Calculated properties

Calculations on cubic strontium dihydride (SrH2) [No. 225] with HSE06 yield a theoretical smallest direct band-gap energy E_g,dir of 4.05 eV, a theoretical density of 2.96 g/cm³ and an E_hull (compound itself excluded from the hull) of 19 meV per atom. As measured, SrH2 (orthorhombic, Pnma) has a density of 3.26 g/cm³.